Simulation summary

Within r2SCAN, tetragonal Mn$_{4}$YGe$_{6}$ (I-42m, tetragonal) is found to have a Fermi-level density of states of 0.30 per eV per atom.
Within r2SCAN, monoclinic RuWSc$_{2}$C$_{3}$ (Cm, monoclinic) is found to have a second-order elastic constant C$_{46}$ of -7.1 GPa.
Ti2VO6 (Pnnm) was studied in r²SCAN+U, where its magnetization M equals 0.0 μ_B/atom.
Within r²SCAN+rVV10, monoclinic C$_{17}$H$_{16}$BrNO (P2$_{1}$, monoclinic) is found to have a magnitude of the N quadrupole coupling constant of 5.37 MHz, a highest NQR transition frequency for N of 4.19 MHz, a bromine electric field gradient (V$_{zz}$) of 71.6 ×10²¹ V/m², an EFG asymmetry (Br) of 0.07, a magnitude of the Br quadrupole coupling constant of 534 MHz and a highest NQR transition frequency for Br of 267 MHz.